r2SCAN+rVV10 predicts that a top Ni atom (originally bonded to 5 F) carrying 1 H (the surface has 1 F fewer) on (110)-oriented NiF₂ surface (surface area of 1.20 nm² per cell) has a Bader charge of the Ni atom of 1.30 e, a displacement of the Ni atom away from the surface of -0.38 angstrom, a bond length from the Ni atom to its nearest bonded surface atom of 1.98 angstrom and a number of surface atoms still bonded to the Ni atom of 4.

r2SCAN+rVV10 predicts that Niᵢ in Al₄Sb₃As (P4̄3m) (ordered alloy) has a Bader charge on Ni for defect charge state q = +2 of 0.23 e, a Bader charge on Ni for defect charge state q = +1 of 0.09 e and a Bader charge on Ni for defect charge state q = 0 of -0.55 e.

r2SCAN+rVV10 gives a top Ni atom (originally bonded to 5 O) carrying 2 tfac (the surface has 2 H on its O atoms; tfac = trifluoroacetylacetonate) on adsorbate-free NiO(100) (surface area of 1.38 nm² per cell) (remark: crowded by its periodic images) a Bader charge of the Ni atom of 1.30 e, an overall QTAIM (Bader) charge of the ligands of -1.55 e, a displacement of the Ni atom away from the surface of 2.08 angstrom, a bond length from the Ni atom to its nearest bonded surface atom of 1.98 angstrom and a number of surface atoms still bonded to the Ni atom of 1.